Computed values

## CuScAs₂O₇ in C2
r²SCAN results
m_e* (DOS): 0.48 m₀
CB effective density of states at room temperature: 8.3e+18 cm^-3
energy offset of the second conduction band from the first: 1.79 eV
effective mass (holes): 5.6 m₀
valence-band density-of-states effective mass: 9.9 m₀
effective density of states at the valence band edge at room temperature: 7.8e+20 cm^-3

## K₂Mg₂Nb₄O₁₃ in C2/m
r²SCAN results
m_e* (DOS): 6.9 m₀
CB effective density of states at room temperature: 4.5e+20 cm^-3
energy offset of the second conduction band from the first: 0.94 eV
effective mass (holes): 6.7 m₀
valence-band density-of-states effective mass: 8.6 m₀
effective density of states at the valence band edge at room temperature: 6.3e+20 cm^-3

## PtF₄ in Fdd2
r²SCAN results
m_e* (DOS): 11 m₀
CB effective density of states at room temperature: 9.6e+20 cm^-3
energy offset of the second conduction band from the first: 0.41 eV
effective mass (holes): 12 m₀
valence-band density-of-states effective mass: 16 m₀
effective density of states at the valence band edge at room temperature: 1.5e+21 cm^-3

## TeSe₃O₉ in Cc
r²SCAN results
m_e* (DOS): 3.0 m₀
CB effective density of states at room temperature: 1.3e+20 cm^-3
energy offset of the second conduction band from the first: 0.17 eV
effective mass (holes): 18 m₀
valence-band density-of-states effective mass: 13 m₀
effective density of states at the valence band edge at room temperature: 1.1e+21 cm^-3

## Y₂SiS₅ in P2₁/c
r²SCAN results
m_e* (DOS): 1.5 m₀
CB effective density of states at room temperature: 4.4e+19 cm^-3
energy offset of the second conduction band from the first: 0.06 eV
effective mass (holes): 1.9 m₀
valence-band density-of-states effective mass: 2.8 m₀
effective density of states at the valence band edge at room temperature: 1.2e+20 cm^-3

## Ce₃FeInS₇ in P6₃
r²SCAN results
m_e* (DOS): 6.8 m₀
CB effective density of states at room temperature: 4.5e+20 cm^-3
energy distance to the next-lowest conduction band with the same spin orientation: 0.20 eV
energy separation to the opposite-spin conduction band minimum: 0.01 eV
valence-band density-of-states effective mass: 13 m₀
effective density of states at the valence band edge at room temperature: 1.2e+21 cm^-3

## Na5PuO4 in C2/m
r²SCAN results
m_e* (DOS): 0.81 m₀
CB effective density of states at room temperature: 1.8e+19 cm^-3
energy distance to the next-lowest conduction band with the same spin orientation: 0.58 eV
effective mass (holes): 1.5 m₀
valence-band density-of-states effective mass: 1.7 m₀
effective density of states at the valence band edge at room temperature: 5.6e+19 cm^-3

## MgMnF₄ in Cm
r2SCAN+U results
m_e* (DOS): 0.55 m₀
CB effective density of states at room temperature: 1e+19 cm^-3
energy distance to the next-lowest conduction band with the same spin orientation: 1.17 eV
effective mass (holes): 21 m₀
valence-band density-of-states effective mass: 14 m₀
effective density of states at the valence band edge at room temperature: 1.3e+21 cm^-3

## Zr(C₂O₄)(OH)₂ in C2/c
r²SCAN results
m_e* (DOS): 2.9 m₀
CB effective density of states at room temperature: 1.2e+20 cm^-3
energy offset of the second conduction band from the first: 0.35 eV
effective mass (holes): 2.8 m₀
valence-band density-of-states effective mass: 5.8 m₀
effective density of states at the valence band edge at room temperature: 3.5e+20 cm^-3

## TbAlTeO6 in P312
r²SCAN results
m_e* (DOS): 0.54 m₀
CB effective density of states at room temperature: 1e+19 cm^-3
energy offset of the second conduction band from the first: 3.06 eV
effective mass (holes): 4.5 m₀
valence-band density-of-states effective mass: 14 m₀
effective density of states at the valence band edge at room temperature: 1.3e+21 cm^-3

## phenakite-type Li₂SeO₄
r²SCAN results
m_e* (DOS): 0.73 m₀
CB effective density of states at room temperature: 1.6e+19 cm^-3
energy offset of the second conduction band from the first: 0.93 eV
effective mass (holes): 8.4 m₀
valence-band density-of-states effective mass: 8.4 m₀
effective density of states at the valence band edge at room temperature: 6.1e+20 cm^-3

## CsK₂NpO₄ in C2/m
r²SCAN results
m_e* (DOS): 0.89 m₀
CB effective density of states at room temperature: 2.1e+19 cm^-3
energy distance to the next-lowest conduction band with the same spin orientation: 0.21 eV
energy separation to the opposite-spin conduction band minimum: 0.26 eV
effective mass (holes): 12 m₀
valence-band density-of-states effective mass: 9.9 m₀